Computed values

IrPtTe6 [R-3] | DFT (r2SCAN) | formation energy from the elements: -0.21 eV/atom
Ti6V6Cr2Cu [Fmmm] | DFT-PBEsol | formation energy from the elements: 0.03 eV/atom
ordered Cs0.75Rb0.25BaAs0.5Sb0.5 [I4mm, no. 107] | DFT (LDA) (remark: doubtful: it includes the strain energy of another functional's geometry) | formation energy from the elements: -0.74 eV/atom
In4Sc2Ag5Pd [I4mm, no. 107] | OFR2 (remark: doubtful: it includes the strain energy of another functional's geometry) | formation energy from the elements: -0.23 eV/atom